Simulation summary

Calculations on CoMgO6Si2 orthopyroxene with r2SCAN+U yield a mean Bader basin volume V_Bader of Mg of 4.5 Å³, a mean Bader basin volume V_Bader of Co of 10.1 Å³, a mean Bader basin volume V_Bader of Si of 2.8 Å³ and a mean Bader basin volume V_Bader of O of 14.1 Å³.